First-principles data

crystal & symmetry & method & result \\
\hline
Re$_3$MoO$_{12}$ & Pmmm & WC & density of states within about 0.4 eV of the Fermi level 0.190 states/eV per atom \\
Na$_2$BaIrO$_4$ & I$\bar{4}$m2 & SevenNet-0 (machine-learned potential) & highest zone-centre vibration of the computed cell 688.8 cm⁻¹ \\